Simulation summary

An In atom (bonded to 6 O at 2.14 to 2.34 Å) in amorphous InGaZnO4 (cooled at 3 K/ps) (defect-free, quenched sample 2) was studied in r2SCAN meta-GGA (remark: such values missed their lab check, which had only other elements; a learned potential made the glass), where its quadrupole coupling C_Q of ¹¹⁵In equals 197 MHz and its field-gradient asymmetry η equals 0.40.
Within HSE06 hybrid DFT, a gold-for-silicon substitution in alpha-quartz silica (P3221) (spin magnetic moments of 1 and 0 μB in charge states 0 and -1, respectively) (remark: such energies were too low in their lab check) is found to have a vertical emission energy if radiative (electron capture at charge 0) of 4.59 eV, a vertical photoionization energy (electron release from charge -1) of 6.55 eV, a vertical emission energy if radiative (hole capture at charge -1) of 1.27 eV and a vertical photoionization energy (hole release from charge 0) of 3.23 eV.